Calculated properties

α-alumina [R-3c], nearest-neighbor Ca_{Al}–N_{O} pair, charge -1, spin 1/2, about C1 symmetry, nucleus: Al with 5 O at 1.88 to 1.97 Å and 1 N at 1.96 Å, 1.96 Å from the atom with the most spin by PBEsol on HSE06 geometries (remark: the isotropic part lacks core polarization) → ²⁷Al isotropic hyperfine coupling constant -19.6 MHz, ²⁷Al anisotropic hyperfine constant b (A∥ = a + 2b) 1.03 MHz
bilayer of H-WSeTe (Te-W-Se from the bottom) on H-WSeTe (Se-W-Te from the bottom) in AbA CbC stacking, sites lettered from the bottom, anions in capitals by HSE06-D3(BJ) on r2SCAN+rVV10 geometries (remark: not checked against measurements; sensitive to the layer spacing, which this method didn't relax) → relative energy with respect to AbA BaB stacking 90.64 meV per unit cell
magnesium oxide, Rh_{Mg}, charge +2, spin 1/2, about D4h symmetry, nucleus: O with 1 Rh at 2.04 Å and 5 Mg at 2.13 to 2.22 Å, 2.04 Å from the atom with the most spin, mean of 2 alike by DD-PBE0 on HSE06 geometries → isotropic ¹⁷O hyperfine constant A_iso -0.43 MHz, A_dip(¹⁷O) (A∥ = A_iso + 2A_dip) 1.23 MHz, eQV_zz/h at the ¹⁷O nucleus -6.11 MHz, integrated spin magnetization in the atom's Voronoi volume -0.013 electrons
aqueous conversion of [Cr(C2H5O7P2)(OH)(H2O)3]⁻ (octahedral, quartet, ligand bound by 2 phosphoryl O, protonated at alcohol O and phosphoryl O) to [Cr(C2H4O7P2)(H2O)3]⁻ (octahedral, quartet, ligand bound by 1 alcohol O and 2 phosphoryl O, protonated at phosphoryl O), balanced by liquid water; ligand, in any protonation state: 1-hydroxyethane-1,1-diphosphonate by LC-ωPBE-D3(BJ)/SMD//B3LYP-D4 with no outer waters (remark: not checked against measurements) → ΔG⦵ at 25 °C 8.1 kJ/mol
O-substituted GaP (F-43m, P-site dopant fraction 6.25%, dopant concentration 1.5×10²¹ cm⁻³), periodic array of neutral dopants, at the undoped r2SCAN lattice, no spin-orbit coupling by DFT-r2SCAN (remark: not checked against measurements) → energy shift of the top of the valence band on doping, with the cores of the host atoms lined up -0.146 eV, band-unfolding weight of the VBM state 87 %, O contribution to the valence band maximum 2.0 %, doping-induced conduction band edge shift (aligned at the host cores) 0.102 eV, fraction of spectral weight preserved at the conduction band edge 85 %, proportion of the CBM wavefunction residing on O 0.3 %
HZO [Pc], Pt_{Hf}, polar orthorhombic phase, Hf and Zr in alternate (001) planes, charge -1, spin 1/2, about C1 symmetry, nucleus: O with 1 Hf at 2.03 Å and 2 Zr at 2.03 to 2.13 Å, 2.81 Å from the atom with the most spin by DFT-HSE06 → ¹⁷O principal hyperfine coupling constant (smallest in magnitude) -12.1 MHz, intermediate-magnitude principal value of the ¹⁷O hyperfine tensor -12.1 MHz, largest-magnitude principal value of the ¹⁷O hyperfine tensor -20.5 MHz, core-polarization contribution to the ¹⁷O isotropic hyperfine coupling constant 1.87 MHz
wurtzite AlN [P63mc], Ti on Al's site next to Zr on Al's site, charge +1, spin 1/2, about Cs symmetry, nucleus: Al with 4 N at 1.86 to 1.90 Å, 3.23 Å from the atom with the most spin, mean of 2 alike by r2SCAN on HSE06 geometries → e²qQ/h of ²⁷Al -3.08 MHz, integrated spin magnetization in the atom's Voronoi volume 0.005 electrons
cubic scandium oxide [Ia-3], nearest-neighbor N_{O}–N_{O} pair, in its lowest form at each charge by DD-r2SCAN (remark: the supercell may bias an open shell's anisotropy; not checked against measurements) → lowest principal elastic dipole moment at charge +3 and E_F = E_v (positive sign: defect expands the lattice) 8.1 eV, intermediate principal value of the force dipole tensor (elastic dipole, positive for dilation of the crystal) in the +3 charge state, E_F at the valence band top 15.2 eV, highest elastic dipole principal value for the defect with charge +3, Fermi level at the top of the valence band (expansion positive) 18.2 eV
Al8SbAs7 [F-43m], Mg_{Al}, an ordered alloy, on the 16e site with 3 As + 1 Sb neighbours at a mean 2.49 Å, with the pure elements as reservoirs by DFT-HSE06 (remark: not checked against measurements) → energy of defect formation with the Fermi level at the gap centre 0.60 eV, equilibrium charge state for a mid-gap Fermi level -1 e, formation energy in the 0 charge state with the Fermi level at the valence band maximum 1.05 eV, formation energy in the -1 charge state with the Fermi level at the valence band maximum 1.44 eV
surface obtained by adding 15.2 S atoms per nm² to bare Mo(100), recoil ejection of S from the surface, kick along the outward normal to the S atom, which has 3 S-Mo bonds to the surface and is outermost, 0.79 nm² cell at 0 K by DFT-r2SCAN → ⟨d(S-Mo)⟩ to the surface before the kick 2.40 angstrom, atoms-in-molecules (AIM) charge on the kicked S before the impulse -0.62 e, mean partial charge from Bader analysis on the molybdenum attached to it before momentum transfer 0.78 e
4H-SiC(0001) with one OH on every top-layer Si atom, ordered monolayer of the silanetriol C7H10O3Si (O-H* + R-Si(OH)3 → O-Si(OH)2R* + H2O, R = benzyl), 4.88 molecules per nm², 2 per cell by r2SCAN+rVV10 on rev-vdW-DF2 geometries (remark: this kind of calculation missed its lab check; on the hexagonally stacked one of this polytype's two terraces; such changes were mostly too negative; the silanes aren't cross-linked; the uncoated slab has two close forms, which differ in work function) → ΔΦ (vacuum level shift, no band bending) 0.14 eV
Ru(0001) slab with H adatoms in threefold fcc sites at full monolayer coverage, N atom (in C11H24N3Zr, which has no bond to the surface; bonded to H, 2 C and Zr) of reacted ZrCp(NMe2)3 (turned into C11H24N3Zr (with H from the slab, with no bond to the surface)), coverage 0.99 per nm² by RPBE ΔSCF on r2SCAN+rVV10 geometries (remark: not checked against measurements; other products may be lower; the hole is probably overscreened in this small cell; a charge-transfer final state, so the main line may lie higher) → core-level N 1s binding-energy shift (relative to N bonded to 2 C and Zr in gaseous ZrCp(NMe2)3, a mean over 3 such atoms, after adding the adsorbate-free surface's work function) 2.75 eV
amorphous SiO2 surface with OSiMe3 and OH coverages of 2.1 and 2.1 nm⁻², respectively, etch step (*O)3Si(OH) + HF(g) + H2O(g) → (*O)2SiF(OH) + *OH + H2O(g) (HF breaking the Si-O back bond, with H2O as the proton's relay), at the Si that starts bonded to O at 1.60, O at 1.61, O at 1.62 and O at 1.65 Å, whose 1.61 Å bond breaks, 1.45 nm² cell by transition-state theory on HSE06-D3(BJ)//r2SCAN+rVV10 with a CCSD(T) cluster correction (remark: r2SCAN+rVV10 missed its lab check on barriers; a higher saddle may lie on the way; a lower path may exist; one patch of a glass that a learned potential made; one site of one small amorphous model; the products lie above the transition state) → decadic logarithm of the barrier-crossing rate constant in s⁻¹ from the adsorbed state at 25 °C -13.1, decadic logarithm of the barrier-crossing rate constant in s⁻¹ from the adsorbed state at 250 °C -1.8, decadic logarithm of the barrier-crossing rate constant in s⁻¹ from the adsorbed state at 600 °C 4.3
Ga-Zn-O in the amorphous phase (Ga:Zn at. ratio 1:1), Zn atom (bonded to 4 O; 3.98 Å from the defect) at an O vacancy (charge +2; the missing O was bonded to 4 Zn; nearest metals Zn at 1.8 Å, Zn at 2.1 Å, Zn at 2.4 Å, Zn at 2.5 Å and Ga at 3.0 Å) by DFT-r2SCAN (remark: such values missed their lab check; a learned potential made the glass) → C_Q(⁶⁷Zn) 20.8 MHz, electric field gradient asymmetry parameter 0.08
the gas-phase protolysis ScBr3 + CH3CH(CH3)OH → Sc(CH3CH(CH3)O)Br2 + HBr by CCSD(T)//ωB97X-D3(BJ) (remark: the same calculation in ωB97M-V missed its lab check on transition metals' reaction enthalpies) → ΔH of reaction at 298 K 2.6 kJ/mol
a-In–Ga–Zn–O with cation ratio In:Ga:Zn = 2:1:2, O atom (bonded to 2 In, 1 Ga and 1 Zn; 3.31 Å from the defect) at an O vacancy (charge +2; the missing O was bonded to 2 In, 1 Ga and 1 Zn; nearest metals Ga at 1.6 Å, Zn at 2.1 Å, In at 2.6 Å, In at 2.8 Å and Zn at 3.4 Å) by DFT-r2SCAN (remark: such values missed their lab check; a learned potential made the glass) → ¹⁷O quadrupolar coupling constant C_Q -3.49 MHz, electric field gradient asymmetry parameter 0.53